First-principles data

Crystal  Symmetry  Functional  Formation energy [eV per atom]
Zr2MoC2  P-6m2  BEEF-vdW  -0.50